Crystal	Space group	Case	Functional	Formation energy from the elements [eV per atom]	observed
TiTaN3	P63/mmc	-	r²SCAN	-1.3	-
NiSbO(PO$_4$)	P$\bar{1}$, no. 2	-	r2SCAN+U+rVV10	-1.8	-
CPN$_3$	P2$_1$2$_1$2$_1$, no. 19	-	r2SCAN+rVV10	-0.2	-
Pd$_9$Pb	P4/mmm, no. 123	-	r²SCAN	-0.1	-
GaTiAsO6	P-31c	-	r2SCAN+rVV10	-2.1	-
ZrSn2O4	C2/m	-	r2SCAN+rVV10	-2.2	-
Hf$_2$CuSi$_3$	Cmcm, no. 63	-	r²SCAN	-0.6	-
Y4AgGa3	Imm2	-	r²SCAN	-0.6	-
Zn$_2$OTe	P2$_1$, no. 4	-	r2SCAN+rVV10	-1.0	-
CrTi3Se6S2	Cm	-	r2SCAN+rVV10	-1.2	-
In$_2$Te$_3$	P2/m, no. 10	-	r2SCAN+rVV10	-0.4	In2Te3 (F-43m): formation enthalpy = -47 kcal/mol (298 K)
Li$_2$CaF$_4$	I422, no. 97	-	r2SCAN+rVV10	-3.5	-
CoZnPF	Cmc2$_1$, no. 36	-	r2SCAN+rVV10	-1.1	-
Zr$_5$B$_3$	Cmcm, no. 63	-	r²SCAN	-0.5	-
clinosafflorite (CoAs$_2$)	-	spin-unpolarized	r2SCAN+rVV10	-0.3	CoAs2 (P21/c): formation enthalpy = -0.318 eV/atom
CoIn$_2$	Fddd, no. 70	-	r²SCAN	0.0	-